crystal	system	theory	remark	−ΔE for the capture of 2 free F atoms, E$_F$ at the VBM of a-InGaZnO$_4$ [eV]	total binding energy with respect to 2 isolated F atoms (positive = stable), Fermi level at the middle of the a-InGaZnO$_4$ band gap [eV]	energy released on binding 2 free F atoms, for E$_F$ = E$_{CBM}$ of amorphous InGaZnO$_4$ [eV]
O vacancy plus 2 F near the a-SiO$_2$/a-InGaZnO$_4$ heterointerface, model 2	0.5 Å into the amorphous InGaZnO4 from interface 2	HSE06	one site in one model; the defect moves or rebonds away from this site; a lower structure may be missing; not checked against measurements	3.73	6.35	8.97